Computed values

MACE-MPA-0 (machine-learned potential) predicts that PbSbAsO6 [No. 163] ((0001) in-plane biaxial strain of +1.2%) has an E_strain of 3.557 meV atom⁻¹ and an average in-plane stress (σ_xx + σ_yy)/2 (tensile > 0) of 3.298 GPa. PBE+U predicts that LiMnAs2O7 [No. 5] has a largest atomic spin magnetic moment of 3.850 μB. DFT (LDA) gives PbSn [No. 119] a computed electronic band gap of 0.00 eV. PET-OMat-S (machine-learned potential) predicts that BBiO4 [I-4] has an elastic stiffness constant C44 of 21.29 GPa, an isotropic Poisson ratio (VRH) of 0.252, an aggregate compressional wave velocity V_P of 2.968 km/s, a S-wave velocity of the polycrystalline material of 1.709 km/s and a Debye temperature (elastic) of 230.8 K.